Simulation summary

| Formula | Space group | Method | Color coordinate L* | CIELAB a* (+ red, − green) | b* value | C* value in CIELAB color space |
|---|---|---|---|---|---|---|
| intermetallic Y2ScIr2 | P4/mbm, no. 127 | r²SCAN | 78 | 0.00 | -1 | 1 |
| Mg2WRh5B2 | P4/mbm | r²SCAN | 74 | 1 | -3 | 3 |
| lanthanum manganese ruthenium germanide (LaMnRuGe2) | I-4m2, no. 119 | r²SCAN | 75 | -1 | 3 | 4 |
| YTc2 | P63/mmc | r²SCAN | 83 | 0.00 | 2 | 2 |
| rhodium platinum germanide (Rh3PtGe2) | Pmc21, no. 26 | r²SCAN | 79 | 1 | 3 | 3 |
| PdAg2Au8 | C2/m | r²SCAN | 81 | 4 | 9 | 10 |
| intermetallic PdAu2Al6 | Immm, no. 71 | r²SCAN | 84 | 14 | 50 | 52 |
| calcium hafnium sulfide (CaHf4S8) | R-3m, no. 166 | r²SCAN | 50 | 1 | -20 | 20 |